Simulation summary

rSCAN run on ReMoS₂Se₂ (P6̄m2) finished: N(E) within ~0.2 eV of E_F = 0.387 states/eV per atom
PBEsol run on CaBAs (C2/m) finished: N(E) within ~0.2 eV of E_F = 0.721 states/eV per atom